Calculated properties

r²SCAN gives the strontium silver germanide Sr₄Ag₃Ge (space group Pmm2) a maximum ρλ over the transport axes of 44.6 ×10⁻¹⁶ Ω m² and a spin polarization of the current of -6 %.
r²SCAN predicts that In5GaBi (space group P4/mmm) has a maximum ρλ over the transport axes of 12.4 ×10⁻¹⁶ Ω m².
r²SCAN predicts that LaAg₄Al intermetallic (space group Cmmm) has a maximum ρλ over the transport axes of 19.0 ×10⁻¹⁶ Ω m².
r²SCAN predicts that La₂Ni₄CuSn₃ intermetallic (space group P4̄m2) has a maximum ρλ over the transport axes of 24.9 ×10⁻¹⁶ Ω m².
r²SCAN gives LaNi₂Ga intermetallic (space group R3̄m) a maximum ρλ over the transport axes of 16.2 ×10⁻¹⁶ Ω m².
r²SCAN+rVV10 predicts that the bismuth tin selenide BiSn₄Se₇ (space group Cm) has a maximum ρλ over the transport axes of 171 ×10⁻¹⁶ Ω m².
r²SCAN gives Ca2PdAg (space group P4/mmm) a maximum ρλ over the transport axes of 15.2 ×10⁻¹⁶ Ω m².
r²SCAN gives Mg₃WIr₄ intermetallic (space group P4/mmm) a maximum ρλ over the transport axes of 44.5 ×10⁻¹⁶ Ω m².
r²SCAN predicts that CaY2Au4Zn (space group R-3m) has a maximum ρλ over the transport axes of 16.3 ×10⁻¹⁶ Ω m².
r²SCAN gives Pd6Sn2Ge (space group P-62m) a maximum ρλ over the transport axes of 21.0 ×10⁻¹⁶ Ω m².
r²SCAN gives Y₄Pd₃Cu intermetallic (space group Pmm2) a maximum ρλ over the transport axes of 27.8 ×10⁻¹⁶ Ω m².
r²SCAN predicts that the strontium gallium silicide Sr₃Ga₄Si₂ (space group C2/m) has a maximum ρλ over the transport axes of 41.0 ×10⁻¹⁶ Ω m².
r²SCAN gives CaCoZn₂Ga intermetallic (space group P4/mmm) a maximum ρλ over the transport axes of 34.0 ×10⁻¹⁶ Ω m².
r²SCAN gives La3Ni4Sn2 (space group C2/m) a maximum ρλ over the transport axes of 43.8 ×10⁻¹⁶ Ω m².
r²SCAN predicts that Rb2K(CO3)2 (space group C2/m) has a maximum ρλ over the transport axes of 552 ×10⁻¹⁶ Ω m² and a spin polarization of the current of -100 %.
r²SCAN predicts that the thallium ruthenium oxide TlRu₂O₈ (space group C2/m) has a maximum ρλ over the transport axes of 73.9 ×10⁻¹⁶ Ω m² and a spin polarization of the current of 99 %.
r²SCAN predicts that the palladium oxide Pd₂O₃ (space group C2/m) has a maximum ρλ over the transport axes of 176 ×10⁻¹⁶ Ω m².
r²SCAN predicts that Ti₈Ni₃Ru intermetallic (space group P4/mmm) has a maximum ρλ over the transport axes of 24.1 ×10⁻¹⁶ Ω m².
r²SCAN predicts that Ba₂Rh₃Sn₅ intermetallic (space group Ibam) has a maximum ρλ over the transport axes of 35.6 ×10⁻¹⁶ Ω m².
r²SCAN gives Ag₄AuZn₃ intermetallic (space group Pmm2) a maximum ρλ over the transport axes of 11.7 ×10⁻¹⁶ Ω m².
r²SCAN predicts that Ag₆Zn intermetallic (space group R3̄m) has a maximum ρλ over the transport axes of 9.76 ×10⁻¹⁶ Ω m².
r²SCAN gives Ti₂V₄As₃N₃ (space group C2/c) a maximum ρλ over the transport axes of 29.4 ×10⁻¹⁶ Ω m².
r²SCAN predicts that Sc₄Cu₃Ag intermetallic (space group P4/mmm) has a maximum ρλ over the transport axes of 12.5 ×10⁻¹⁶ Ω m².
r²SCAN gives ScZrRu intermetallic (space group Cmcm) a maximum ρλ over the transport axes of 18.6 ×10⁻¹⁶ Ω m².
r²SCAN predicts that Pd6Sn2Te (space group P-62m) has a maximum ρλ over the transport axes of 16.7 ×10⁻¹⁶ Ω m².
r²SCAN gives the scandium tantalum oxide ScTa₂O₆ (space group P321) a maximum ρλ over the transport axes of 98.9 ×10⁻¹⁶ Ω m² and a spin polarization of the current of 77 %.
r²SCAN gives NiCu₂Al₄ intermetallic (space group I4/mmm) a maximum ρλ over the transport axes of 12.4 ×10⁻¹⁶ Ω m².
r²SCAN predicts that the strontium lanthanum copper oxide Sr₂LaCu₄O₈ (space group Cmmm) has a maximum ρλ over the transport axes of 499 ×10⁻¹⁶ Ω m².
r²SCAN+rVV10 predicts that Sr3CaY3Te8 (space group R-3m) has a maximum ρλ over the transport axes of 56.3 ×10⁻¹⁶ Ω m².
r²SCAN gives the lanthanum iridium platinum antimonide La₂IrPt₃Sb₄ (space group P4̄m2) a maximum ρλ over the transport axes of 42.7 ×10⁻¹⁶ Ω m².
r²SCAN gives TaRh₂ intermetallic (space group C2/m) a maximum ρλ over the transport axes of 18.3 ×10⁻¹⁶ Ω m².
r²SCAN gives tetragonal GeP a maximum ρλ over the transport axes of 64.7 ×10⁻¹⁶ Ω m².